First-principles data

DFT (PBEsol) gives CrAu3 (space group Pm-3m) (biaxially strained by +2% in the (001) plane) a theoretical band gap of 0.00 eV.
hybrid DFT (HSE06) gives ordered BiSn0.5Ge0.5SbTe4 (space group Pm) a theoretical band gap of 0.72 eV.
v2-sregTM gives Ir3Se2Te4 (space group C2/m) (+1.5% uniaxial strain parallel to [100]) a theoretical band gap of 0.00 eV.
GW (G0W0 from r²SCAN) gives Si3Ge5 (space group R3m) (+3% biaxial strain in the (0001) plane) a theoretical band gap of 0.57 eV.
hybrid DFT (HSE06) gives UIr2Ge2 (space group I4/mmm) (biaxially strained by +3% in the (001) plane) (remark: not the ground state) a theoretical band gap of 0.00 eV.
DFT (r2SCAN) predicts that ordered Hf0.75Zr0.25O2 (space group I-42m) (biaxially strained by +2% in the (001) plane) has a theoretical band gap of 4.63 eV.
WC gives YSc2Hf3C5N (space group P1) a theoretical band gap of 0.00 eV.
DFT (r2SCAN) predicts that PtCo3 (space group Pm-3m) has a theoretical band gap of 0.00 eV.
HSE06+D3(BJ) predicts that C3H5F5NNb (space group Pna21) has a theoretical band gap of 6.36 eV.
DFT (PBEsol) predicts that ordered SrZr0.75Hf0.25O3 (space group P4/mmm) (external pressure of 2 GPa) has a theoretical band gap of 3.36 eV.
PBEsol+DMFT gives Rh4AuMg3 (space group Cmmm) a theoretical band gap of 0.00 eV.
LAK gives LaTiNi2Ge2 (space group P-3m1) a theoretical band gap of 0.00 eV.
hybrid DFT (HSE06) gives Ba4Pt2AuZn (space group P-6m2) (+1.6% biaxial strain in the (11-20) plane) a theoretical band gap of 0.00 eV.
rVV10 predicts that C5H12O4 (space group I-4) (external pressure of 6 GPa) has a theoretical band gap of 5.12 eV.
hybrid DFT (HSE06) gives PbTi4O9 (space group C2) (on the lattice of PbGe4O9) a theoretical band gap of 4.29 eV.
r²SCAN+D3(BJ) predicts that C6H3F3 (space group C2/c) (external pressure of 2 GPa) has a theoretical band gap of 4.61 eV.
DFT (LDA) predicts that Pt7Pd (space group Fm-3m) (+2.25% (001) biaxial strain, out-of-plane dimension fixed) has a theoretical band gap of 0.00 eV.
hybrid DFT (HSE06) predicts that IrSbTe (space group P213) (+2% biaxial strain in the (111) plane, other dimensions held) has a theoretical band gap of 1.24 eV.
Hartree-Fock predicts that Sn2Zn2TeSSe2 (space group P3m1) (remark: doubtful) has a theoretical band gap of 4.94 eV.
DFT (LDA) gives RuGe4 (space group P3121) a theoretical band gap of 0.00 eV.
When CdS (phase not stated) is measured, the band gap is 2.4 eV (bulk macrocrystals). hybrid DFT (HSE06) gives rock-salt CdS (space group Fm-3m) a theoretical band gap of 1.23 eV.
hybrid DFT (HSE06) predicts that Y2Mn2Ga2C (space group C2/m) has a theoretical band gap of 0.00 eV.
DFT (PBEsol) gives PbSnCuSe3 (space group P21/m) (cell parameters taken from BaSnCuSe3) a theoretical band gap of 0.00 eV.
hybrid DFT (HSE06) predicts that ordered Sc0.25Ga0.25In0.25Al0.25N (space group Pm) has a theoretical band gap of 2.89 eV.
hybrid DFT (HSE06) predicts that A15 V3Co (+1% uniaxial strain parallel to [110]) has a theoretical band gap of 0.00 eV.
hybrid DFT (HSE06) gives Co2NiGe (space group P4/mmm) a theoretical band gap of 0.00 eV.
hybrid DFT (HSE06) predicts that BaCaSc4O8 (space group F-43m) has a theoretical band gap of 5.10 eV.
hybrid DFT (HSE06) gives Ca2Ag2PbSn3 (space group Cm) (external pressure of 0.5 GPa) a theoretical band gap of 0.00 eV.
rev-vdW-DF2 gives ordered MoS0.5Te1.5 (space group P3m1) (+3% (0001) biaxial strain, out-of-plane dimension fixed) a theoretical band gap of 0.00 eV.
hybrid DFT (HSE06) gives GeBi2Sb2Se7 (space group P-3m1) a theoretical band gap of 0.59 eV.
DFT (r2SCAN) predicts that GeSi5 (space group P3m1) (-1.2% uniaxial strain parallel to [11-20]) has a theoretical band gap of 0.39 eV.
hybrid DFT (HSE06) predicts that MgSn3S4 (space group R-3m) has a theoretical band gap of 0.00 eV.